DFT results

Calculations on an N atom (in C4H13AlNO; bonded to 3 C and Al) of the adsorbed product of the step O-AlH2(NEtMe2)* + H2O → O-AlH(OH)(NEtMe2)* + H2 (earlier: AlH3(NEtMe2) binds at O-H and loses H as H2) on hydroxylated α-Al2O3(0001) slab carrying 15.3 bridging OH groups per square nanometer of surface (adsorbate coverage of 0.73 per nm²) with r2SCAN+rVV10 (remark: the product may have lower forms) yield a shortest bond length N-C of 1.48 Å, a longest bond length N-C of 1.49 Å, a bond length N-Al of 2.20 Å and a height above the adsorbate-free surface's top heavy atom of 2.9 Å.